Computed values

Compound	Case	Functional	Remark	Formation energy of the added H (relative to H2 at 0 K, uncorrected) [eV]
short-circuited W(110)/Hf0.5Zr0.5O2(001)/W(110) capacitor with a polar Pca2_1 film	8 cation planes thick, ordered alloy, bcc W strained to fit the film, abrupt single-domain model, polarization counted from cubic fluorite, polarized from bottom to top, with one added H atom between cation planes 6 and 7 from the bottom, one per 79 Å², neutral cell	LDA on r2SCAN+rVV10 geometries	not checked against measurements	0.55
a shorted capacitor of polar (Pca21) Hf0.5Zr0.5O2 (001) between Mo(110) electrodes	8 cation planes thick, ordered alloy, bcc Mo strained to fit the film, abrupt single-domain model, polarization counted from cubic fluorite, polarized from bottom to top, with one added H atom between cation planes 2 and 3 from the bottom, one per 79 Å², neutral cell	PBEsol with a finer k-mesh on r2SCAN+rVV10 geometries	not checked against measurements	0.97